Calculated properties

rutile TiO₂ with 2 Ti replaced by Al and 1 oxygen vacancy in a supercell of 16 formula units (lowest arrangement found, (101) film at +2% biaxial strain, space group P1, the ideal rutile cell's axes, single domain at 0 K and fixed strain) was studied in r2SCAN+rVV10 with PBEsol's Born charges and ε∞ (remark: this method missed its lab check; the rutile cell can't hold a distortion that may lower it; for one orientation of the dopants; the cell is polar, so this may be a frozen ferroelectric's response; undoped rutile TiO2 comes out much too soft), where its mean zero-frequency dielectric permittivity ε(0) equals 118, its static k value in the film thickness direction equals 164, its static dielectric constant along a equals 84.5, its static dielectric tensor component ε_bb equals 92.8 and its static permittivity ε_c equals 177.
silver (100) surface, bare before adsorption, with 18.1 × 10¹⁴ Br atoms/cm² adsorbed (1.33 nm² cell) was studied in r2SCAN+rVV10 (remark: a rebuilt layer, which a real surface needn't reach), where its mean Bader charge before the modification, lifted surface Ag bonded to 4 Br of the added atoms equals -0.02 e, its average Bader charge after modification on lifted surface Ag bonded to 4 added Br equals 0.47 e, its average length of the intact Ag–Ag back bonds before surface modification, for a lifted surface Ag that binds 4 added Br equals 2.883 Å and its avg. d(Ag–Ag) of intact backbonds after modification (lifted surface Ag bound to 4 added Br) equals 2.971 Å.
Within r²SCAN, an O atom (bonded to 1 In and 2 Ga; 3.83 Å from the defect) at an O vacancy holding two H (charge +2; as one H on metal and a hydroxyl; the missing O was bonded to 3 In and 1 Zn; nearest metals In at 2.0 Å, Zn at 2.1 Å, In at 2.3 Å, In at 2.7 Å and Ga at 3.1 Å) in amorphous In-Ga-Zn-O (In:Ga:Zn = 4:2:3) (remark: such values missed their lab check; a learned potential made the glass; the sign means little, as η is near 1) is found to have a ¹⁷O quadrupole coupling C_Q (eQV_zz/h) of -4.47 MHz and an EFG tensor asymmetry of 1.
Within rev-vdW-DF2, one Nb atom on free-standing monolayer 1H-TaS2 with one S vacancy in the upper face (at its deepest site) is found to have a z (mid-plane of the sheet = 0) of 1.51 Å, a Bader effective charge of Nb, positive for electron loss of 0.97 e, a Hirshfeld-partitioned spin magnetization on Nb of 0.00 μB, a total spin moment of the cell of 0 μB, a nearest-neighbor Nb–S distance of 2.44 Å and a nearest-neighbor Nb–Ta distance of 2.70 Å.
Within transition-state theory on rev-vdW-DF2//r2SCAN+rVV10, the reaction [C2H2N3]* + Ru(EtCp)2 → EtCp* + [C2H2N3]Ru(EtCp) (Ru(EtCp)2 = bis(ethylcyclopentadienyl)ruthenium) at a full inhibitor layer of 1,2,4-triazole (bound by triazole + OH* → C2H2N3* + H2O; 3.4 per nm²), less one molecule per cell, on amorphous SiO2 with 4.1 OH per nm² (1.45 nm² cell, gas at 10 Pa) (remark: not checked against measurements; a higher saddle may lie on the way; from a constrained structure, not a true saddle; one patch of a glass that a learned potential made; the slab has a lower form; with estimated vibrations) is found to have a common logarithm of the forward reaction rate coefficient (per second, from the adsorbed state) at 250 °C of -23.5.
Within rev-vdW-DF2, an adatom of Mo on free-standing monolayer 2H-MoTe2 (remark: the same atoms are lower as another defect; such values missed their lab check) is found to have an ε(+1/0) − E_v of 0.61 eV, a donor ionization energy (+1/0) of 0.50 eV and an ε(+1/0) − E_vac of -4.47 eV.
The reaction O-H* + SiMe2(NMe2)2 → O-SiMe2(NMe2)* + HNMe2 (SiMe2(NMe2)2 = bis(dimethylamino)dimethylsilane) on β-Si₃N₄(0001) with 6.0 OH/nm² and 6.0 NH/nm² (1.50 nm² cell) was studied in ωB97M-V//r2SCAN+rVV10 (remark: not checked against measurements; the slab has a lower form), where its ΔE, separated reactants → adsorbed products equals -1.96 eV, its overall energy change of reaction from isolated reactants to isolated products equals -1.18 eV and its by-product desorption energy equals 0.78 eV.
Within LAK on r2SCAN geometries, an O atom (bonded to 3 Ga; 2.88 Å from the defect) at an O vacancy holding one H (charge +1; as H on metal; the missing O was bonded to 2 Ga and 2 Zn; nearest metals Ga at 1.8 Å, Zn at 2.1 Å, Ga at 2.4 Å, Zn at 2.6 Å and Ga at 3.4 Å) in amorphous Ga-Zn oxide (Ga:Zn = 2:1) (remark: such values missed their lab check; a learned potential made the glass) is found to have a ¹⁷O quadrupole coupling C_Q (eQV_zz/h) of 5.69 MHz.
Within HSE, interstitial Te inside the layer in free-standing monolayer GaTe (remark: the same atoms are lower as another defect; such values missed their lab check) is found to have an ε(+1/0) − E_v of -0.05 eV, a donor ionization energy (+1/0) of 2.22 eV, an ε(+1/0) − E_vac of -5.78 eV, an ε(0/-2) − E_v of 2.25 eV, an E_c − ε(0/-2) of -0.08 eV and an ε(0/-2) − E_vac of -3.48 eV.
the reaction CH3C(CH2)C(C)CH2* → CH2C(C)C(CH2)CH2* + H* on Ru(10-15) was studied in optB88-vdW//rev-vdW-DF2 (remark: the same calculation in rev-vdW-DF2 missed its lab check), where its activation energy from the adsorbed reactant equals 0.87 eV.
InCu₂La₂ (P4/mbm, tetragonal) (r2SCAN structure) was studied in LAK, where its Sharvin conductance per unit area through the (001) plane equals 0.467 ×10¹⁵ S/m², its Sharvin conductance per unit area through the (100) plane equals 0.360 ×10¹⁵ S/m², its Sharvin conductance per unit area through the (110) plane equals 0.349 ×10¹⁵ S/m², its Sharvin conductance per unit area through the (101) plane equals 0.466 ×10¹⁵ S/m² and its Sharvin conductance per unit area through the (111) plane equals 0.460 ×10¹⁵ S/m².
Within transition-state theory on optB88-vdW//r2SCAN+rVV10 (no better than guessing on published processes), the initial uptake of HfCl4 after the inhibitor 1,2,4-triazole (100 Pa; a full layer wherever it stays) on adsorbate-free W(110) against non-crystalline Si₃N₄ with 4.3 NH₂ and 4.3 NH per square nanometre (precursor at 10 Pa) (remark: r2SCAN+rVV10 missed its lab check on sticking probabilities; first steps on ideal surfaces, not a film's selectivity; one patch of a glass that a learned potential made; the limits are for a further step that takes 1 s or no time; the slab has a lower form; this approach missed its lab check on selectivity; uptake on Si3N4 may be too high; uptake on W(110) may be too high) is found to have a lower bound on log10(r_uptake on W(110) / r_uptake on Si₃N₄) at 350 °C of 6.0 and a maximum log10 ratio of uptake rates, W(110) over Si₃N₄, at 350 °C (upper bound) of 8.2.
The initial uptake of RuO4 with no inhibitor on clean Ru(0001) vs. SiOCH modelled as methylated a-SiO₂ with 2.8 Si-CH₃/nm² and 1.4 OH/nm² (precursor at 10 Pa) was studied in transition-state theory on rev-vdW-DF2//r2SCAN+rVV10 (no better than guessing on published processes) (remark: this method missed its lab check on sticking probabilities; first steps on ideal surfaces, not a film's selectivity; one patch of a glass that a learned potential made; the slab may have a lower form; this approach missed its lab check on selectivity; uptake on Ru(0001) may be too high; uptake on SiOCH may be too low), where its base-10 logarithm of the uptake rate on Ru(0001) relative to SiOCH at 150 °C equals 13.8, its base-10 logarithm of the uptake rate on Ru(0001) relative to SiOCH at 250 °C equals 11.9 and its base-10 logarithm of the uptake rate on Ru(0001) relative to SiOCH at 350 °C equals 10.6.
the gas-phase ion-pair formation e⁻ + AlMe3(CO) → AlMe2(CO)⁺ + CH3⁻ + e⁻ was studied in ωB97M-V//ωB97X-D3(BJ) (remark: not checked against measurements), where its thermochemical threshold at 0 K equals 9.19 eV.
Within ωB97M-V//ωB97X-D3(BJ), gaseous Ga(tBu) (name: (tert-butyl)gallium) (remark: not checked against measurements) is found to have an adiabatic ionisation energy of 6.79 eV.
NH3 adsorbed on Ir(111) precovered with 3.1 acac per nm² (1.61 nm² cell, acac: acetylacetonate) was studied in r2SCAN+rVV10//rev-vdW-DF2 (remark: the same calculation in rev-vdW-DF2 missed its lab check on clean surfaces; the layer rearranges into a higher form than its reference, and a lower one may exist; the layer has a lower arrangement that the search missed; the search may have missed a lower arrangement of the layer), where its ΔE_ads (negative for stable adsorption) equals -1.07 eV.